compound & space group & functional & real part of the dielectric function at 633 nm & imaginary part of the dielectric constant at a wavelength of 633 nm \\
\hline
HfZrSbP & P-3m1 & r2SCAN & 4.5 & 15 \\